Q: What does r2SCAN+rVV10 give for rock salt GaN with Er on 4.17% of the cation sites (stress-free, one quasi-random Ga46Er2N48 cell) (remark: this method missed its lab check)?
A: The energy relative to the wurtzite phase is 820.9 meV per formula unit.